compound; case; theory; length of the new N-H bond in the product [Å]
β-Si3N4(10-10) slab capped with 4.5 NH2/nm² and 4.5 NH/nm²; "etch step (*N)SiF3 + H2O(g) → *NH + SiF3(OH)(g) (H2O breaking the last Si-N back bond; once the site has reacted with 2 HF; the site also has a dative bond to *NH2), periodic slab with a lateral area of 1.32 nm²"; r²SCAN+rVV10; 1.02